* Sr₃Ga₂GeSi in Imm2, orthorhombic: DFT (r2SCAN) formation energy -0.64 eV per atom
* Ti₄Nb₂Ge₃C₃ in C2/c, monoclinic: DFT (r2SCAN) formation energy -0.80 eV per atom